DFT results

(112)-oriented tetragonal Fe2Ni9Cu surface in P4/mmm
functional: r2SCAN
surface energy σ: 2.36 J m-2

(101)-oriented orthorhombic YCu5Al7 surface in Imm2
functional: r2SCAN
surface energy σ: 1.47 J m-2